crystal	symmetry	case	functional	remark	smallest-magnitude principal value of the ⁶⁹Ga hyperfine tensor [MHz]	middle principal value of A(⁶⁹Ga) by magnitude [MHz]	principal value of A(⁶⁹Ga) with the greatest magnitude [MHz]
wurtzite GaN	P63mc	Li on Ga's site next to S on N's site, charge 0, spin 1/2, about Cs symmetry, nucleus: Ga with 4 N at 1.92 to 1.97 Å, 1.97 Å from the atom with the most spin	HSE06	the isotropic part lacks core polarization	-87.6	-96.9	-98.3
cubic GaAs	-	boron–gallium complex (BGa–GaAs), charge +1, spin 1/2, about Cs symmetry, nucleus: Ga with 3 As at 2.44 to 2.47 Å and 1 Ga at 2.57 Å, 2.57 Å from the atom with the most spin, mean of 2 alike	HSE06	probably depends on the cell's size; the isotropic part lacks core polarization	221	225	352